At the r2SCAN+rVV10 level, LiInSe2 [Pna21] shows a volume per atom of 26 Å3/atom.
At the BEEF-vdW level, cubic Tl2ThLi [Fm-3m, no. 225] shows a volume per atom of 27 Å3/atom.